DFT results

Task: estimate the PBEsol ΔSCF on r²SCAN+rVV10 geometries result for an N atom (in C6H18HfN3; bonded to 2 C and Hf; one of 3 alike) of the adsorbed product of the step O-H* + HfCp(NMe2)3 → O-Hf(NMe2)3* + CpH on α-cristobalite SiO2(101) slab with single (Q3) silanols at a coverage of 4.9 nm⁻² (coverage 0.61 per nm²) (remark: its lab check passed, but had no case like this; the product may have lower forms).
Answer: BE(N 1s) relative to E_vac of the surface prior to adsorption (single-line experimental calibration) 403.30 eV

Task: estimate the r²SCAN ΔSCF on r²SCAN+rVV10 geometries result for a surface N atom (bonded to H and 4 Ta; 0.3 Å above the adsorbate-free surface's top heavy atom) beside reacted HCOOH (split into CHO2 (on Ta) and H (on N)) on distorted form of the adsorbate-free c-TaN(100) surface (coverage 0.65 per nm²) (remark: its lab check passed, but had no case like this; the thin slab distorts; the surface is metastable, as it has a lower form; the slab is probably too thin, so it may be 0.4 eV off; other products may be lower).
Answer: N 1s core-level binding energy (CLBE, Fermi-level reference, aligned to one measured peak) 398.55 eV, XPS chemical shift of N 1s from the substrate component 0.13 eV, initial-state term of ΔEB(N 1s) relative to the substrate line -0.35 eV and relaxation contribution to the N 1s chemical shift with respect to the substrate peak 0.48 eV

Task: estimate the RPBE ΔSCF on r²SCAN+rVV10 geometries result for an N atom (bonded to 2 C and Si) of intact adsorbed SiH(NMe2)3 on bare TiN(100) (coverage 0.86 per nm²) (remark: its lab check passed, but had no case like this; the hole is probably overscreened in this small cell).
Answer: N 1s core-level binding energy (CLBE, Fermi-level reference, aligned to one measured peak) 399.38 eV and XPS chemical shift of N 1s from the substrate component 2.16 eV

Task: estimate the RPBE ΔSCF on r²SCAN+rVV10 geometries result for an N atom (in C10H28N5Ta; bonded to 2 C and Ta; N-C 1.32 to 1.47 Å, N-Ta 2.23 Å) of reacted Ta(NMe2)5 (split into C10H28N5Ta (on Ir and O) and 2 × H (on Ir)) on O-covered Ir(111) (0.25 ML, fcc sites, 2×2) (coverage 0.98 per nm²) (remark: its lab check passed, but had no case like this; other products may be lower).
Answer: N 1s core-level binding energy (CLBE, Fermi-level reference, aligned to one measured peak) 397.53 eV

Q: What does PBEsol ΔSCF on r²SCAN+rVV10 geometries give for an N atom (in C6H16HfN2; bonded to 2 C and Hf, and to Hf of the surface) of the adsorbed product of the step O-H* + O-Hf(NEtMe)3* → (O)2Hf(NEtMe)2* + HNEtMe (earlier: Hf(NEtMe)4 binds at O-H and loses NEtMe as HNEtMe) on (-111)-oriented monoclinic HfO2 after surface hydroxylation (2.3 × 10¹⁴ terminal and 2.3 × 10¹⁴ bridging OH groups/cm²) (coverage 0.76 per nm²) (remark: its lab check passed, but had no case like this; the product may have lower forms)?
A: The BE(N 1s) relative to E_vac of the surface prior to adsorption (single-line experimental calibration) is 402.69 eV.

Task: estimate the PBEsol ΔSCF on r²SCAN+rVV10 geometries result for an N atom (in NH2; bonded to 2 H, and to 2 Ru of the surface) of reacted NH (turned into NH2 (with H from the slab, on Ru)) on Ru(0001) with 1 ML of H in fcc sites (coverage 0.99 per nm²) (remark: other products may be lower).
Answer: N 1s core-level binding energy (CLBE, Fermi-level reference, aligned to one measured peak) 398.29 eV

Q: What does r²SCAN ΔSCF on r²SCAN+rVV10 geometries give for an N atom (bonded to 2 C and Zr, and to Ga of the surface) of intact adsorbed Zr(NMe2)4 on non-crystalline InGaZnO4 carrying 6.9 OH per nm² of surface (coverage 0.86 per nm²) (remark: its lab check passed, but had no case like this; one small patch, and a learned potential made the glass; the surface is metastable, as it has a lower form; at best metastable, as a reacted form is lower)?
A: The BE(N 1s) relative to E_vac of the surface prior to adsorption (single-line experimental calibration) is 403.38 eV.

Task: estimate the HSE06 ΔSCF on r²SCAN+rVV10 geometries result for an N atom (in CH5AlN; bonded to 2 H and Al; accepting 3 H bonds from N) of the adsorbed product of the step N-AlMe2* + NH3 → N-AlMe(NH2)* + CH4 (earlier: AlMe3 monomer binds at N-H and loses Me as CH4) on (0001) surface of β-Si3N4 with NH2 and NH coverages of 6.0 and 6.0 nm⁻² (coverage 0.67 per nm²) (remark: its lab check passed, but had no case like this; the product may have lower forms).
Answer: BE(N 1s) relative to E_vac of the surface prior to adsorption (single-line experimental calibration) 401.72 eV and XPS chemical shift of N 1s from the substrate component 1.28 eV